DFT results

PBE gives a 2D form of HfMoSe2Te2 a mean distance to the nearest neighbour of 2.668 Å, a height between the outermost atoms of 3.841 Å, a lattice constant a of 3.615 Å, a lattice constant b of 6.240 Å and a mean distance from the Mo site to its 6 nearest neighbours of 2.659 Å. r2SCAN gives HfTa3C4 (C2/m, monoclinic) ((100)-plane biaxial strain: +2%, cell clamped out of plane) a mean distance to the nearest neighbour of 2.262 Å, a shortest distance from Ta to its first shell of neighbours of 2.248 Å and a longest distance from Ta to its first shell of neighbours of 2.292 Å. PBE gives HfV3N4 (Cmmm) (on the lattice of HfTi3N4) (remark: doubtful) a mean distance to the nearest neighbour of 2.149 Å and a mean distance from the V site to its 6 nearest neighbours of 2.155 Å. PBEsol predicts that SiO2 (Pna21, orthorhombic) (+3.6% uniaxial deformation along [001], cell otherwise fixed) has a mean distance to the nearest neighbour of 1.630 Å, a shortest distance from O to its first shell of neighbours of 1.629 Å and a longest distance from O to its first shell of neighbours of 1.632 Å. rev-vdW-DF2 gives WNbSe3Te (P3m1, trigonal) ((0001)-plane biaxial strain: +3%, cell clamped out of plane) a mean distance to the nearest neighbour of 2.633 Å, a shortest distance from W to its first shell of neighbours of 2.582 Å and a longest distance from W to its first shell of neighbours of 2.752 Å. PBE predicts that ordered W0.5Mo0.5N (Pnnm, orthorhombic) ((001)-plane biaxial strain: +1.6%, cell clamped out of plane) has a mean distance to the nearest neighbour of 2.208 Å, a shortest distance from Mo to its first shell of neighbours of 2.210 Å and a longest distance from Mo to its first shell of neighbours of 2.217 Å. PBEsol predicts that InAlO3 (R3, rhombohedral) ((0001)-plane biaxial strain: -1.5%, cell clamped out of plane) has a mean distance to the nearest neighbour of 1.929 Å, a shortest distance from Al to its first shell of neighbours of 1.862 Å and a longest distance from Al to its first shell of neighbours of 1.989 Å. PBE gives ordered Cd0.25Zn0.75S0.5Se0.5 (Cmm2, orthorhombic) ((100)-plane biaxial strain: +2.4%, cell clamped out of plane) a mean distance to the nearest neighbour of 2.469 Å, a shortest distance from Zn to its first shell of neighbours of 2.422 Å and a longest distance from Zn to its first shell of neighbours of 2.523 Å.